{"compound": "Ca₃SiO₅", "space_group": "R3m", "measured": "formation enthalpy -2929 kJ/mol (hatrurite, 298 K)", "method": "DFT-r2SCAN", "enthalpy of formation [eV/atom]": -3.17}
{"compound": "Ac₂B₁₅", "space_group": "R3̄m", "method": "DFT-r2SCAN", "enthalpy of formation [eV/atom]": -0.51}
{"compound": "K₅As₄", "space_group": "C2/m", "measured": "formation enthalpy -0.5213 eV/atom (298 K)", "method": "r2SCAN+rVV10", "enthalpy of formation [eV/atom]": -0.59}
{"compound": "Ca3Pd4Pb13", "space_group": "P42/mmc", "method": "DFT-r2SCAN", "enthalpy of formation [eV/atom]": -0.31}
{"compound": "Zn₂SnSiN₄", "space_group": "Pna2₁", "method": "r2SCAN+rVV10", "enthalpy of formation [eV/atom]": -0.55}
{"compound": "TaNi₂Te₃", "space_group": "P2₁/m", "method": "DFT-PBEsol", "enthalpy of formation [eV/atom]": -0.36}
{"compound": "Rh4Sb3Te5", "space_group": "R3", "method": "DFT-r2SCAN", "enthalpy of formation [eV/atom]": -0.52}
{"compound": "Sn₃Ta₇O₂₀", "space_group": "Cc", "method": "DFT-r2SCAN", "enthalpy of formation [eV/atom]": -2.71}
{"compound": "Tl₃Ta₂₄S₁₆", "space_group": "P2", "method": "DFT-r2SCAN", "enthalpy of formation [eV/atom]": -0.78}
{"compound": "Ca8MgCd3As4Te6", "space_group": "P3m1", "method": "r2SCAN+rVV10", "enthalpy of formation [eV/atom]": -1.43}
{"compound": "W₃Mo₂O₁₅", "space_group": "P2₁/m", "method": "r2SCAN+rVV10", "enthalpy of formation [eV/atom]": -2.18}
{"compound": "MgWO₄·H₂O", "space_group": "P1̄", "method": "DFT-r2SCAN", "enthalpy of formation [eV/atom]": -2.10}
{"compound": "MgSn₄Se₅", "space_group": "R3̄m", "method": "r2SCAN+rVV10", "enthalpy of formation [eV/atom]": -0.61}
{"compound": "ScCoSi", "space_group": "Pnma", "method": "DFT-r2SCAN", "enthalpy of formation [eV/atom]": -0.74}
{"compound": "Nd₆O₇Se₂", "space_group": "P3̄m1", "method": "DFT-r2SCAN", "enthalpy of formation [eV/atom]": -3.40}
{"compound": "Ag₈HfNb₇O₂₄", "space_group": "R3", "method": "DFT-r2SCAN", "enthalpy of formation [eV/atom]": -2.09}
{"compound": "CaLa6ThC10", "space_group": "P2/m", "method": "DFT-PBEsol", "enthalpy of formation [eV/atom]": -0.13}
{"compound": "SrCu₃Al₂", "space_group": "Pnma", "method": "DFT-r2SCAN", "enthalpy of formation [eV/atom]": -0.27}
{"compound": "Sr₂Zr₃N₅", "space_group": "R3̄m", "method": "DFT-r2SCAN", "enthalpy of formation [eV/atom]": -1.65}
{"compound": "AgTiTe₂", "space_group": "P3m1", "method": "DFT-r2SCAN", "enthalpy of formation [eV/atom]": -0.48}
{"compound": "Ba3C12O2", "space_group": "P-3m1", "method": "DFT-r2SCAN", "enthalpy of formation [eV/atom]": -0.67}
{"compound": "Li₃Ga₂N₃", "space_group": "P3m1", "method": "DFT-r2SCAN", "enthalpy of formation [eV/atom]": -0.60}
{"compound": "GdCu3Mn4O12", "space_group": "Im-3", "method": "DFT-r2SCAN", "enthalpy of formation [eV/atom]": -1.91}
{"compound": "Mg8Ni15PdO24", "space_group": "Cmm2", "method": "r2SCAN+U", "enthalpy of formation [eV/atom]": -1.79}